Calculated properties

| formula | space group | case | functional | mean density of states in a window of roughly ±0.4 eV centred on EF [states/eV per atom] |
|---|---|---|---|---|
| Pt4S2Se5Te | Cm | As dopant on a S site (site 1 of 2), As doping level: 16.7% | PBE+D3(BJ) | 0.263 |